Calculated properties

compound & space group & system & functional & remark & electron effective mass [m_0] \\
\hline
YNbO$_4$ & No. 4 & +0.75% uniaxial strain along [001] & r2SCAN & - & 1.66 \\
PbSi$_3$C$_4$ & No. 156 & - & revTPSS & doubtful: the gap is so narrow that the bands may be inverted & 0.33 \\
Cs$_2$YAgF$_6$ & No. 225 & +4.5% biaxial strain in the (110) plane & r2SCAN & - & 0.56 \\
SrHfSe$_3$ & No. 99 & - & PBEsol & doubtful: the gap is so narrow that the bands may be inverted & 0.21 \\
Zn3PbTe4 & P63mc & - & PBE & - & 0.16 \\
GaLu3O6 & R3 & - & PBE & - & 0.36 \\
Ba$_2$TiZrO$_6$ & No. 123 & +2% uniaxial strain along [100], other dimensions held & PBEsol+U & - & 0.64 \\
Zn$_6$S$_3$SeTe$_2$ & No. 156 & - & PBEsol & - & 0.12 \\